Na₂SrSnBr₆ [R3, no. 146] by vdW-DF (remark: doubtful) → directional harmonic mean hole mass ⟨1/mh*⟩⁻¹ 2.741 m₀
Mg₃Sc₂Os [P4/mmm, no. 123] by DFT (r2SCAN) (remark: without LO-TO splitting) → maximum zone-center phonon frequency (no LO-TO splitting) 308 cm-1
BaGaAlS₄ [P4/nbm, no. 125] by DFT (PBEsol) → bulk modulus B 35 GPa
copper niobate (CuNb₂O₆) [P-1, no. 2] by MACE-MPA-0 (machine-learned potential) (remark: not the ground state) → GH 45.48 GPa, VRH-averaged elastic modulus E 117.4 GPa, Poisson's ratio (Voigt–Reuss–Hill average) 0.291, polycrystalline longitudinal sound velocity 5.618 km/s, transverse elastic wave velocity in the polycrystal 3.052 km/s, Debye temperature from elastic constants 430.6 K